Task: estimate the r²SCAN result for Ti6O (space group P-31m).
Answer: modulus of rigidity 69 GPa and tensile modulus 179 GPa

Q: What does r²SCAN+rVV10 give for the (1 0 0) face of caesium pentafluorotellurate(IV) (space group Pnma)?
A: The specific surface energy is 0.2 J/m2.

Q: What does r²SCAN give for NdPd3Si2 (space group Imma)?
A: The incompressibility is 146 GPa.

Q: What does r²SCAN give for alpha-BaHf(PO4)2?
A: The net magnetic moment μ is 0.0 μB/atom.

Q: What does DD-RSH-CAM with spin-orbit coupling give for MgCd7Te8 (space group F-43m)?
A: The computed band gap is 1.9 eV.

Q: What does r²SCAN give for CrB-type calcium monosilicide?
A: The modulus of rigidity is 42 GPa and the tensile modulus is 101 GPa.

Q: What does r²SCANh give for Mg16SbS15 (space group Fmm2)?
A: The density is 2.21 g/cm³ and the E_compound − E_competing phases is 89 meV atom⁻¹.

Q: What does r²SCAN+rVV10 give for V3C2 (space group Cmcm)?
A: The incompressibility is 293 GPa.

Q: What does HSE06 give for Ba2SrV2O8 (space group R3m)?
A: The computed minimum direct band gap is 5.50 eV.

Task: estimate the the study of doping limits (r²SCAN, against HSE06's band edges) result for Pb2Y2O7 (space group Fd-3m).
Answer: n-type Fermi-level pinning position below the conduction band edge 0.28 eV and p-type dopability limit above the valence band edge 0.92 eV

Q: What does a search for hops corrected in HSE06 (with a learned potential, which alone relaxed some or all structures) give for Sc2In4O9 (space group P-3c1) (ion: O, by: vacancy, directions: 1) (remark: here with no correction for the supercell's size)?
A: The O vacancy migration barrier along the lowest-energy path (HSE06) is 0.87 eV.

Task: estimate the HSE06 result for La2O2(SO4) (space group C2/c).
Answer: computed minimum direct band gap 7.00 eV and computed band gap with SOC 6.78 eV
Measurements on it find a band gap of 5.3 eV (monoclinic).